DFT (PBEsol) run on WMoRuCo (space group Pmmm), on the lattice of NbMoRuCo finished: net magnetic moment = 0.0 μB per atom